| formula | symmetry | method | stiffness coefficient c24 [GPa] | stiffness coefficient c25 [GPa] | stiffness coefficient c26 [GPa] | stiffness coefficient c34 [GPa] | stiffness coefficient c35 [GPa] | stiffness coefficient c36 [GPa] |
|---|---|---|---|---|---|---|---|---|
| Ni2PdSe4 | P-1 | r2SCAN | -10.5 | -4.7 | -16.5 | 0.8 | 13.6 | -2.0 |